[mBEEF] Li2LaYCu4P4 [P-3m1, trigonal], m/n superlattice, m = 2, n = 2: N(E) within ~0.4 eV of E_F = 0.068 states/eV per atom
[HSE06+D3] VSe2H, sheet: calculated minimum direct energy gap = 2.660 eV